## Rh$_2$HfIn (space group No. 139), (110) slab
r²SCAN results
surface energy: 2.08 J/m2

## Ni$_8$CrGe$_8$Te$_7$O$_{48}$ (space group No. 149)
r2SCAN+U results
energy of formation: -1.43 eV/atom

## NiAu7 (space group Fm-3m), (111) surface
r²SCAN results
adsorption energy of whole H2 in r2SCAN: -0.50 eV

## CaCo$_2$O$_4$ (space group No. 88)
r2SCAN+U results
bulk modulus: 129 GPa